DFT results

crystal	space group	system	theory	Drude plasma frequency [eV]
FeWN2	P63/mmc	wavelength: 633, thickness: 10	r²SCAN, from the optical spectrum	3.06
LaAuAl	Imm2, #44	wavelength: 633, thickness: 10	r²SCAN, from the optical spectrum	2.96
YNi2Ge2	I4/mmm, #139	wavelength: 633, thickness: 10	r²SCAN, from the optical spectrum	4.97
SrNi5	P6/mmm	wavelength: 633, thickness: 10	r²SCAN, from the optical spectrum	4.24
PmPd6Bi	Fm-3m, #225	wavelength: 633, thickness: 10	PBEsol, from the optical spectrum	3.28
CsZr2Se6	Immm	wavelength: 633, thickness: 10	r²SCAN, from the optical spectrum	4.20